First-principles data

According to r2SCAN, SrCu2P2 (space group I4/mmm) has a density ρ of 5.523 g/cc, an average nearest-neighbor distance ⟨d_NN⟩ of 2.547 Å, a length of lattice vector a of 4.134 Å, a unit-cell parameter c of 9.734 Å and a mean distance between the phosphorus site and the 4 closest atoms of 2.404 Å. According to PBEsol, CsCl-type CdSc has a density ρ of 6.171 g/cc, an average nearest-neighbor distance ⟨d_NN⟩ of 3.019 Å, a length of lattice vector a of 3.486 Å and a mean distance between the cadmium site and the 8 closest atoms of 3.019 Å. Experimentally, it has a = 3.513 Å (CsCl type, 298 K). At the PBEsol level, RuCu2Al (space group F-43m) shows a density ρ of 8.506 g/cc, an average nearest-neighbor distance ⟨d_NN⟩ of 2.529 Å, a length of lattice vector a of 5.841 Å and a mean distance between the ruthenium site and the 8 closest atoms of 2.529 Å. At the PBEsol level, Mo (space group Im-3m) (-1.6% biaxial strain in the (001) plane) shows a density ρ of 10.62 g/cc, an average nearest-neighbor distance ⟨d_NN⟩ of 2.691 Å, a shortest center-to-vertex distance in the Mo coordination polyhedron of 2.691 Å, a distance from Mo to its farthest first-shell neighbor of 2.691 Å and a lattice strain perpendicular to the (001) planes of 1.110 %. Measurements on unstrained Mo (Im-3m) find a density of 10.28 g/cm³.